{"compound": "AlCpI2 adsorbed on Al/Cu-terminated θ-CuAl2(101)", "method": "optB88-vdW//rev-vdW-DF2", "remark": "the same calculation in rev-vdW-DF2 missed its lab check", "adsorption energy (negative if bound) [eV]": -2.02, "formation energy (against Al(s), CH4(g), HI(g) and H2(g)) [eV]": 1.66}
{"compound": "SiH3(NiPr2)/(2×1)-O/W(110) with half a monolayer of threefold-site O", "system": "adsorbed as the whole molecule, 0.88 per square nanometre", "method": "vdW-DF2", "remark": "not checked against measurements; at best metastable, as a reacted form is lower in r2SCAN+rVV10", "adsorption energy (negative if bound) [eV]": -0.78}
{"compound": "Pt(MeCp)Me3 adsorbed on Ru(0001), with a quarter layer of O in hcp hollows (2×2)", "system": "adsorbed as the whole molecule, 0.99 per square nanometre", "method": "r²SCAN+rVV10", "remark": "not checked against measurements; partly dissociated, with a bond stretched by over 18%", "adsorption energy (negative if bound) [eV]": -1.59}
{"compound": "SiF4/aminated m-HfO2(001) (3.8 μ-NH2 and 3.8 μ-OH per nm²)", "system": "adsorbed as the whole molecule, 0.95 per square nanometre", "method": "rev-vdW-DF2//r²SCAN+rVV10", "remark": "not checked against measurements; the surface is metastable, as it has a lower form", "adsorption energy (negative if bound) [eV]": -0.94}
{"compound": "ScI3 on the Al/Sc-terminated (111) surface of Al3Sc at an initial H coverage of 10.3 atoms nm⁻²", "system": "cell cross-section 1.16 nm^2", "method": "RPBE//rev-vdW-DF2", "remark": "the same calculation in rev-vdW-DF2 missed its lab check on clean surfaces", "adsorption energy (negative if bound) [eV]": -1.42, "change in adsorption energy from the clean surface (positive if weaker) [eV]": 0.79}
{"compound": "SiH3Cl adsorbed on Si-terminated TaSi2(10-12) precovered with 7.9 Br per nm²", "system": "1.53 nm² cell", "method": "RPBE//rev-vdW-DF2", "remark": "the same calculation in rev-vdW-DF2 missed its lab check on clean surfaces; the surface itself rearranges; an adsorbed state may be short-lived; the layer has a lower arrangement that the search missed; may include a further rebuilding of the surface", "adsorption energy (negative if bound) [eV]": 0.11}
{"compound": "Hhfac adsorbed on Al/Cu-terminated η2-CuAl(001) (axes b < c < a)", "system": "Hhfac: hexafluoroacetylacetone (enol)", "method": "r²SCAN+rVV10//rev-vdW-DF2", "remark": "the same calculation in rev-vdW-DF2 missed its lab check", "adsorption energy (negative if bound) [eV]": -3.23, "formation energy (against H2O(g), CH4(g), HF(g) and H2(g)) [eV]": 7.34}
{"compound": "Si2Cl6 adsorbed on Si-terminated NiSi2(111) precovered with 5.2 CO per nm²", "system": "1.15 nm² cell", "method": "optB88-vdW//rev-vdW-DF2", "remark": "the same calculation in rev-vdW-DF2 missed its lab check on clean surfaces", "adsorption energy (negative if bound) [eV]": -0.85, "change in adsorption energy from the clean surface (positive if weaker) [eV]": -0.19}
{"compound": "SiMe4 adsorbed on a free monolayer of WS2", "system": "adsorbed as the whole molecule, 0.72 per square nanometre", "method": "ωB97M-V//r²SCAN+rVV10", "remark": "not checked against measurements", "adsorption energy (negative if bound) [eV]": -0.42}
{"compound": "WF6 on clean Ge(111)-(2×2) with adatoms and rest atoms", "system": "adsorbed as the whole molecule, 0.60 per square nanometre", "method": "rev-vdW-DF2//r²SCAN+rVV10", "remark": "the same calculation in r2SCAN+rVV10 missed its lab check", "adsorption energy (negative if bound) [eV]": -0.38}
{"compound": "Rh(MeCp)(chd) adsorbed on Rh(211) precovered with 1.7 (MeCp) per nm²", "system": "1.78 nm² cell, chd: 1,3-cyclohexadiene", "method": "rev-vdW-DF2", "remark": "this method missed its lab check on clean surfaces; an adsorbed state may be short-lived; the layer has a lower arrangement that the search missed", "adsorption energy (negative if bound) [eV]": -2.61}
{"compound": "iPrOH adsorbed on GaN(0001), with OH on three in four of the top Ga atoms and H2O on the rest", "system": "adsorbed as the whole molecule, 0.95 per square nanometre", "method": "r²SCAN+rVV10", "remark": "not checked against measurements; the slab has an unscreened polarization field; the surface is metastable, as it has a lower form", "adsorption energy (negative if bound) [eV]": -0.91}
{"compound": "Ta(NtBu)(NEt2)3 adsorbed on Si(111), with one CH3 on each top Si atom", "system": "adsorbed as the whole molecule, 0.65 per square nanometre", "method": "RPBE-D3//r²SCAN+rVV10", "remark": "not checked against measurements", "adsorption energy (negative if bound) [eV]": -0.77}
{"compound": "PtCl2(CO)2 adsorbed on a PtSi(011) slab (axes b < a < c), Si-terminated and precovered with 15.8 Si per nm²", "system": "cell cross-section 1.58 nm^2", "method": "RPBE//rev-vdW-DF2", "remark": "the same calculation in rev-vdW-DF2 missed its lab check on clean surfaces; the surface itself rearranges; an adsorbed state may be short-lived; the search may have missed a lower arrangement of the layer", "adsorption energy (negative if bound) [eV]": -0.04}
{"compound": "trisilylamine adsorbed on α-cristobalite SiO2(101) with 4.9 Si-CH3 per nm²", "system": "adsorbed as the whole molecule, 0.61 per square nanometre", "method": "ωB97M-V//r²SCAN+rVV10", "remark": "not checked against measurements", "adsorption energy (negative if bound) [eV]": -0.42}
{"compound": "adsorbed NO on an unsupported WSe2 monolayer", "system": "adsorbed as the whole molecule, 0.66 per square nanometre", "method": "HSE06-D3//r²SCAN+rVV10", "remark": "not checked against measurements", "adsorption energy (negative if bound) [eV]": -0.15}